DFT results

Ba3RuO6 (space group P21/c) | r2SCAN | distance to the next valence band of its spin 0.00 eV
triclinic MnHCl₃ (space group P1̄) | r2SCAN+U+rVV10 | distance to the next valence band of its spin 0.08 eV
monoclinic Sr₃BiMn₂Ti₂O₁₂ (space group C2/m) | r2SCAN+U | distance to the next valence band of its spin 0.92 eV
monoclinic Cr₂Se₉ (space group C2/c) | r2SCAN+rVV10 | distance to the next valence band of its spin 0.00 eV
YbFeF6 (space group R-3) | r2SCAN+U | distance to the next valence band of its spin 0.00 eV | distance to the valence top of the other spin 1.03 eV
CrPO4 (space group Imma) | r2SCAN+U | distance to the next valence band of its spin 0.00 eV
triclinic MnGe₃Cl₈ (space group P1) | r2SCAN+U+rVV10 | distance to the next valence band of its spin 0.31 eV
monoclinic Ba₃Fe₂Ta₆O₂₁ (space group C2/c) | r2SCAN+U | distance to the next valence band of its spin 0.01 eV
K2Co(SeO4)2·2H2O (space group P-1) | r2SCAN+U | distance to the next valence band of its spin 0.10 eV
monoclinic Ba₂CuTeO₆ (space group C2/m) | r2SCAN | distance to the next valence band of its spin 0.09 eV
CuGaF6 (space group R-3) | r2SCAN | distance to the next valence band of its spin 0.00 eV
orthorhombic Sr₂YFe₂AlO₇ (space group Ima2) | r2SCAN+U | distance to the next valence band of its spin 0.16 eV